{"formula": "elementary step Al(C2H5)I* → Al(C2H5)* + I* on the Al-terminated (110) surface of γ-TiAl", "xc": "rev-vdW-DF2", "aluminum-iodine distance in the activated complex (bond being broken) [Å]": 3.31, "abs(ν_imag) at the TS, rigid slab [cm⁻¹]": 22, "net QTAIM charge on the adsorbate in the transition state [e]": -0.68, "ΔZPE‡ (forward) [eV]": 0.00}
{"formula": "hexagonal tantalum disilicide", "sg": "P6_222, hexagonal", "case": "nickel diffusion via vacancies, replacing silicon, paired with a vacancy on the Si sublattice, rich limits from elemental solids or vacancy formation energy falling to zero, secondary compounds ignored", "xc": "RPBE on r²SCAN geometries", "remark": "the same calculation in r2SCAN missed its lab check; diffusion in real samples may be far faster", "activation energy for diffusion including vacancy formation in the tantalum-rich limit [eV]": 2.27, "activation energy for diffusion including vacancy formation in the silicon-rich limit [eV]": 2.94}
{"formula": "reaction CCHC* → CHC* + C* on Rh(111) precovered with 4.0 CO per nm²", "case": "in-plane cell area 1.01 nm²", "xc": "optB88-vdW//rev-vdW-DF2", "remark": "not checked against measurements", "reaction energy at infinite separation of the adsorbed species [eV]": 0.24}
{"formula": "adsorbate-free MgO(100)", "case": "reaction Mg* + Al(C2H5)3(g) → [1 Al in Mg's place, with 1 C2H5 adsorbed]* + Mg(C2H5)2(g) at a top Mg atom (originally bonded to 5 O), surface area of 1.41 nm² per cell", "xc": "r²SCAN+rVV10", "remark": "not checked against measurements", "energy of reaction for the conversion [eV]": 1.19}
{"formula": "indium arsenide", "case": "V_As, N_defect = 1e20 cm^-3, charge state +3, free-carrier scattering omitted", "xc": "r²SCAN + T-matrix and Boltzmann transport", "remark": "this method missed its lab check on dopants that give free carriers; the defect's scattering is probably a little low; the host's gap nearly or wholly closes in this functional; a lower structure may have been missed; this charge state may not be the stable one", "κph at room temperature for a 20 nm phonon-boundary scattering length [W/mK]": 2.15, "κph at room temperature for a 100 nm phonon-boundary scattering length [W/mK]": 3.48, "κph at room temperature for a 1000 nm phonon-boundary scattering length [W/mK]": 5.27}
{"formula": "SiO2 on Si3N4", "case": "N atom (bonded to 4 Si at 1.82 to 1.89 Å; 4.4 Å from the defect's centre; 1.7 Å into the amorphous Si3N4 from the interface) at an O vacancy (charge +2; 1.4 Å into the amorphous SiO2 from the interface) in a stack", "xc": "PBEsol ΔSCF on HSE06 geometries", "remark": "atoms' shifts narrowly missed their lab check; one small model of the interface", "ΔBE(N 1s) vs. the interior mean of defect-free amorphous Si3N4 [eV]": 2.36, "initial-state component of the N 1s binding-energy shift, referenced to the average peak position inside the pristine a-Si3N4 [eV]": 2.25, "core-hole screening part of the nitrogen 1s XPS peak shift from the mean position inside the defect-free amorphous Si3N4 layer [eV]": 0.11}
{"formula": "non-crystalline In–Ga–Zn oxide with [In]:[Ga]:[Zn] = 1:1:2", "case": "Ga atom (bonded to 4 O at 1.81 to 1.93 Å), quenched, defect-free, sample ID 3", "xc": "r²SCAN", "remark": "such values missed their lab check; a learned potential made the glass", "C_Q (e²qQ/h) of ⁷¹Ga [MHz]": 19.8, "EFG asymmetry parameter η": 0.50}
{"formula": "fluorinated w-ZnO(10-10) (11.9 F/nm²)", "case": "reaction Zn* + 2 F* + Htfac(g) → Zn vacancy + ZnF(tfac)(g) + HF(g) (tfac = trifluoroacetylacetonate) at a top Zn atom (originally bonded to 4 F and 1 O), surface area of 1.34 nm² per cell", "xc": "ωB97M-V//r²SCAN+rVV10", "remark": "r2SCAN+rVV10 missed its lab check on which materials etch; the surface is metastable, as it has a lower form", "overall reaction energy per atom removed [eV]": 2.14}
{"formula": "amorphous indium gallium oxide with an atomic In:Ga ratio of 2:1", "case": "Ga atom (bonded to 4 O; 2.72 Å from the defect) at an O vacancy holding one H (charge +1; as H on metal; the missing O was bonded to 2 In and 1 Ga; nearest metals In at 2.0 Å, In at 2.1 Å, Ga at 2.8 Å, In at 3.1 Å and Ga at 3.2 Å)", "xc": "r²SCAN", "remark": "not checked against measurements; a learned potential made the glass; includes a lasting rearrangement of the glass; without the cell's charged background, about 0.2 eV higher per unit of positive charge; with the core hole its sign may differ", "initial-state Ga 1s binding energy relative to the average for gallium in the defect-free film [eV]": 0.37, "change in the atom's initial-state Ga 1s binding energy on introducing the defect [eV]": 0.27}
{"formula": "aqueous complexation reaction [Ga(H2O)6]³⁺ + SO3²⁻ = [Ga(SO3)(H2O)5]⁺ + H2O", "case": "ligand, in any protonation state: sulfite", "xc": "ωB97M-V/SMD//B3LYP-D4 with 12 explicit outer waters plus a DLPNO-CCSD(T) correction found without them", "remark": "the same calculation in ωB97M-V/SMD missed its lab check; the method's mean absolute error on like measurements is 2.3 log units", "common logarithm of the equilibrium binding constant at 25 °C": 10.4}
{"formula": "cubic IrAl", "sg": "Pm-3m, cubic", "case": "V_Ir–O complex", "xc": "r²SCAN", "remark": "not checked against measurements; the real crystal is probably full of vacancies, unlike this ideal one", "log10 of the vacancy-to-host-atom ratio at which half of the oxygen is trapped at 100 °C": -38.4, "log10 of the vacancy-to-host-atom ratio at which half of the oxygen is trapped at 400 °C": -21.5, "log10 of the vacancy-to-host-atom ratio at which half of the oxygen is trapped at 800 °C": -13.7}
{"formula": "tetragonal (P42/nmc) HfO2 co-doped with Y on 12.5% and Ti on 6.25% of the cation sites, with compensating vacancies on 3.12% of the O sites", "case": "zero pressure, one Hf26Y4Ti2O62 SQS", "xc": "r²SCAN+rVV10", "remark": "the tetragonal cell is distorted, and is tetragonal only on average", "mass density [g/cm³]": 9.518, "ω_eff of the polar phonons [cm⁻¹]": 253}
{"formula": "tin-doped, cation-deficient Zn0.67Mg0.33O, hexagonal BN-like polymorph with planarity enforced, 2.08% dopant and 2.08% compensating vacancies on cation sites", "case": "zero pressure, one Zn30Mg16SnO48 SQS", "xc": "r²SCAN", "remark": "not checked against measurements", "energy referenced to the wurtzite polymorph [meV per formula unit]": 22.6}
{"formula": "otherwise H-passivated 4H-SiC(000-1) surface with bilayer-high steps", "case": "reaction NH3(g) → NH2* + H* (dissociative adsorption; NH2 goes to the Si atom and H to the C atom) at an atom of a step's edge and the lower terrace's nearest (bare Si and bare C), A = 2.62 nm² per surface cell", "xc": "r²SCAN+rVV10", "length of the newly formed N-Si bond in the product [Å]": 1.72, "length of the newly formed H-C bond in the product [Å]": 1.10}
{"formula": "gaseous LuCl", "case": "name: lutetium monochloride", "xc": "ωB97M-V//ωB97X-D3(BJ)", "energy of the relaxed cation relative to the cation at the neutral geometry [eV]": -0.05}
{"formula": "vacant O site near the boundary between non-crystalline HfO2 and non-crystalline InGaZnO4", "case": "2.4 Å from interface 1 in a-InGaZnO4, coordinated by 1 Ga, 2 In and 1 Zn, EF at the a-InGaZnO4 VBM, chemical potential referenced to O2 molecules", "xc": "HSE", "remark": "one site in one model; includes a wider rearrangement of the stack; not converged with the cell's size; a lower structure may be missing; not checked against measurements", "formation energy (q = +2) [eV]": -2.76}